DFT results

PET-OMat-S (machine-learned potential) predicts that Ga$_{4}$PAs$_{3}$ (space group #156) has a volume of 23.0 Å³ per atom.